First-principles data

According to r2SCAN with HSE06 band edges, the WP2–Si(110) interface (remark: this method failed its lab check) has an n-type SBH of 0.52 eV and a p-type SBH of 0.60 eV. According to r2SCAN with HSE06 band edges, the LuSi–Si(111) interface, with segregated S (remark: this method failed its lab check) has an n-type SBH of 0.51 eV and a p-type SBH of 0.61 eV. At the r2SCAN with HSE06 band edges level, the ScAu–AlN(10-10) interface (remark: this method failed its lab check) shows an n-type SBH of 2.85 eV and a p-type SBH of 2.76 eV. At the r2SCAN with HSE06 band edges level, the Re–6H-SiC(000-1) interface (remark: this method failed its lab check) shows an n-type SBH of 1.03 eV and a p-type SBH of 1.88 eV. Experiment gives Re on SiC (6H) a Schottky barrier for electrons of 0.8 eV (single crystal, (0001) face, 298 K, n-type, Si-face, XPS). At the r2SCAN with HSE06 band edges level, the TaPt3–InAs(100) interface (remark: this method failed its lab check) shows an n-type SBH of -0.29 eV and a p-type SBH of 0.54 eV. According to r2SCAN+rVV10 with HSE06 band edges, monolayer MoS2 on In(101) (remark: this method failed a lab check: a barrier's change between two contacts, against spectra) has an n-type SBH of 0.26 eV and a p-type SBH of 1.818 eV. At the r2SCAN with hybrid band edges level, the GaN–Si0.6Nb0.4O2.2 interface (remark: a learned potential made the glass; this method failed a lab check: barrier for electrons) shows a conduction band offset (CBO, the insulator relative to the semiconductor) of 1.656 eV. At the r2SCAN with HSE06 band edges level, RhBi2 on ZnO(0001) (remark: this method failed its lab check) shows an n-type SBH of -0.66 eV and a p-type SBH of 3.16 eV. According to r2SCAN+rVV10 with HSE06 band edges, monoclinic Ga2Se3(010) with a cubic LaTe(100) overlayer (remark: this method failed a lab check: a barrier's change between two metals on one substrate) has an n-type SBH of 0.49 eV and a p-type SBH of 1.57 eV. According to r2SCAN with HSE06 band edges, the NbNi3–α-Ga2O3(0001) interface (remark: this method failed its lab check) has an n-type SBH of 0.67 eV and a p-type SBH of 3.96 eV. According to r2SCAN with HSE06 band edges, the LaZn5–Ga2AsP(001) interface (remark: this method failed its lab check) has an n-type SBH of 0.68 eV and a p-type SBH of 1.13 eV. According to r2SCAN+rVV10 with HSE06 band edges, orthorhombic Si2CN4(100) with a body-centered cubic Nb(100) overlayer (remark: this method failed a lab check: a barrier's change between two metals on one substrate) has an n-type SBH of 2.87 eV and a p-type SBH of 2.89 eV. At the r2SCAN with HSE06 band edges level, the NbSn2–Si(100) interface (remark: this method failed its lab check) shows an n-type SBH of 0.28 eV and a p-type SBH of 0.84 eV. At the r2SCAN with HSE06 band edges level, the In–GaAs(100) interface (remark: this method failed a lab check: a barrier's change between two contacts on one III–V crystal; this method failed a lab check: a barrier's change between two nitrides or other such compounds on Si or Ge) shows an n-type SBH of 0.85 eV and a p-type SBH of 0.38 eV. In the lab, In on GaAs shows a Schottky barrier for electrons of 0.83 eV (300 K, n-type, highest reported value) and a Schottky barrier for holes of 0.55 eV (single crystal, (110) face, in situ cleaved, p-type, UPS). At the r2SCAN with HSE06 band edges level, the RhPb2–6H-SiC(000-1) interface (remark: this method failed its lab check) shows an n-type SBH of 1.11 eV and a p-type SBH of 1.80 eV. At the r2SCAN with HSE06 band edges level, the V2B3–Ge(100) interface (remark: this method failed its lab check) shows an n-type SBH of 0.71 eV and a p-type SBH of -0.05 eV. According to r2SCAN+rVV10 with HSE06 band edges, chalcopyrite CaGeN2(001) with a cubic Fe(100) overlayer (remark: this method failed a lab check: a barrier's change between two metals on one substrate) has an n-type SBH of 1.81 eV and a p-type SBH of 2.20 eV. According to r2SCAN with HSE06 band edges, the MoSi2–Si(111) interface, with segregated Al (remark: this method failed its lab check) has an n-type SBH of 0.69 eV and a p-type SBH of 0.43 eV. According to r2SCAN with HSE06 band edges, the CoSi2–Si(100) interface, with segregated C (remark: this method failed its lab check) has an n-type SBH of 0.62 eV and a p-type SBH of 0.50 eV. At the r2SCAN with HSE06 band edges level, the HfC–diamond(111) interface (remark: this method failed its lab check) shows an n-type SBH of 4.24 eV and a p-type SBH of 1.06 eV. At the r2SCAN+rVV10 with HSE06 band edges level, orthorhombic PdS2(001) with a L12 NbRh3(100) overlayer (remark: this method failed a lab check: a barrier's change between two metals on one substrate) shows an n-type SBH of 0.50 eV and a p-type SBH of 0.41 eV. At the r2SCAN+rVV10 with HSE06 band edges level, P6/mmm NbB2(11-20) on P21/c HfO2(10-1) (remark: this method failed a lab check: a barrier's change between two metals on one substrate) shows an n-type SBH of 2.18 eV and a p-type SBH of 3.48 eV. At the r2SCAN+rVV10 with HSE06 band edges level, hexagonal LaSeF(0001) with a tetragonal Ta2Ni(110) overlayer (remark: this method failed a lab check: a barrier's change between two metals on one substrate) shows an n-type SBH of 0.10 eV and a p-type SBH of 2.35 eV. According to r2SCAN with HSE06 band edges, the MoRh3–β-Ga2O3(100) interface (remark: this method failed its lab check) has an n-type SBH of 0.42 eV and a p-type SBH of 3.77 eV. According to r2SCAN with HSE06 band edges, the LaZn–InAlP2(001) interface (remark: this method failed its lab check) has an n-type SBH of 0.61 eV and a p-type SBH of 1.63 eV. At the r2SCAN+rVV10 with HSE06 band edges level, cubic LaN(100) with an α-Co2Si(001) overlayer (remark: this method failed a lab check: a barrier's change between two metals on one substrate) shows an n-type SBH of -0.31 eV and a p-type SBH of 0.95 eV. According to r2SCAN with HSE06 band edges, the Hf–ZnO(0001) interface (remark: this method failed its lab check) has an n-type SBH of -0.22 eV and a p-type SBH of 2.71 eV. At the r2SCAN+rVV10 with HSE06 band edges level, cubic CaO(100) with a cubic PdCu3(100) overlayer (remark: this method failed a lab check: a barrier's change between two metals on one substrate) shows an n-type SBH of 2.84 eV and a p-type SBH of 2.48 eV. According to r2SCAN+rVV10 with HSE06 band edges, tetragonal InPS4(100) with a fcc Cu(110) overlayer (remark: this method failed a lab check: a barrier's change between two metals on one substrate) has an n-type SBH of 1.65 eV and a p-type SBH of 1.81 eV. At the r2SCAN with HSE06 band edges level, the Au–Ga2AsP(001) interface (remark: this method failed a lab check: a barrier's change between two contacts on one III–V crystal; this method failed a lab check: a barrier's change between two nitrides or other such compounds on Si or Ge) shows an n-type SBH of 1.22 eV and a p-type SBH of 0.59 eV. According to r2SCAN with HSE06 band edges, the Hf5Ge3–4H-SiC(0001) interface (remark: this method failed its lab check) has an n-type SBH of 0.92 eV and a p-type SBH of 2.21 eV. At the r2SCAN+rVV10 with HSE06 band edges level, t-HfO2(101) with a trigonal PtSe2(0001) overlayer (remark: this method failed a lab check: a barrier's change between two metals on one substrate) shows an n-type SBH of 3.39 eV and a p-type SBH of 2.91 eV.